First-principles data

Crystal, Space group, Functional, Formation energy [eV/atom], lab value
trigonal AgO₆RuTe, "P-31c, #163", r²SCAN, -0.90, -
hexagonal InMo₃Te₃, "P6₃/m, #176", r²SCAN+rVV10, -0.28, -
CdSe2O5, C2/c, r²SCAN, -0.97, CdSe2O5 (phase not stated): formation enthalpy = -828 kJ/mol (298 K)
PtZn3, I4/mmm, r²SCAN, -0.44, -